Formula, Space group, Theory, Result
Sc4Pt2Au, #166, r²SCAN, unscreened intraband plasma energy 3.13 eV; unscreened plasma energy (minimum over polarisation directions) 3.08 eV; position of the lowest plasmon resonance 12.03 eV; LSPR quality factor −ε′/ε″ (λ = 633 nm) 0.55; solar absorptance at zero transmittance 45 %; daylight transmission at 10 nm thickness 47 %
Ti4Mo3Ni, #47, r²SCAN, unscreened intraband plasma energy 5.34 eV; unscreened plasma energy (minimum over polarisation directions) 4.17 eV; position of the lowest plasmon resonance 11.79 eV; LSPR quality factor −ε′/ε″ (λ = 633 nm) 0.24; solar absorptance at zero transmittance 33 %; daylight transmission at 10 nm thickness 21 %
BaCa2LaRh, P4/mmm, r²SCAN, unscreened intraband plasma energy 2.54 eV; unscreened plasma energy (minimum over polarisation directions) 2.47 eV; position of the lowest plasmon resonance 9.28 eV; LSPR quality factor −ε′/ε″ (λ = 633 nm) 0.12; solar absorptance at zero transmittance 47 %; daylight transmission at 10 nm thickness 37 %
Sr2Zn2Si3, #63, r²SCAN, unscreened intraband plasma energy 2.44 eV; unscreened plasma energy (minimum over polarisation directions) 1.38 eV; position of the lowest plasmon resonance 13.43 eV; solar absorptance at zero transmittance 49 %; daylight transmission at 10 nm thickness 21 %; hyperbolic window width 0.26 eV